crystal	symmetry	method	alloy formation enthalpy from the Pmm2 parent compounds InGa3As2P2 and InAl3As2P2 [meV atom⁻¹]
InAlGa2As2P2	Pm, monoclinic	HSE06	0.537
InAl2GaAs2P2	Pmm2, orthorhombic	PBEsol	0.207